When AgHg2InTe2Se2 (space group Fmm2) is calculated with DFT (LDA) (remark: doubtful: it includes the strain energy of another functional's geometry), the mixing enthalpy with respect to I$\bar{4}$2m AgHg$_{2}$InSe$_{4}$ and I$\bar{4}$2m AgHg$_{2}$InTe$_{4}$ is 11.94 meV atom⁻¹.

We ran LAK on AgHg$_{2}$InTe$_{3}$Se (space group Cm) (remark: doubtful: it includes the strain energy of another functional's geometry) and found that its mixing enthalpy with respect to I$\bar{4}$2m AgHg$_{2}$InSe$_{4}$ and I$\bar{4}$2m AgHg$_{2}$InTe$_{4}$ is 5.743 meV atom⁻¹.